{"formula": "(110) BrRb surface", "sg": "Pm-3m", "case": "11.2 Å film", "xc": "DFT-LDA", "calculated band gap E_g [eV]": 3.69, "observed": "bulk BrRb (Fm-3m): band gap = 7.7 eV (single crystal)"}
{"formula": "WMoO4", "sg": "Cm", "case": "sheet, 2 layers", "xc": "DFT (PBE)", "calculated band gap E_g [eV]": 0.96}
{"formula": "(010) GeO4Sn surface", "sg": "Cmmm", "case": "13.1 Å film", "xc": "DFT-LDA", "calculated band gap E_g [eV]": 0.92}
{"formula": "zinc-blende MgSe", "xc": "DFT (PBE)", "calculated band gap E_g [eV]": 2.66, "observed": "band gap = 4.0 eV (zincblende)"}